[HSE] PuIr₂Si₂ (P4/nmm) (remark: not the ground state): DOS near E_F (about ±0.2 eV) = 0.434 states/eV per atom, spin polarisation in the vicinity of the Fermi level = 7.80 %, largest single-site spin moment (m_max) = 4.796 Bohr magnetons
[HSE] rock-salt yttrium monoselenide, +1.6% [001] uniaxial strain: DOS near E_F (about ±0.2 eV) = 0.451 states/eV per atom, average v_F = 9.211 10⁵ m/s, strain energy E_s = 3.306 meV/atom, uniaxial normal stress (compression negative) = 2.840 GPa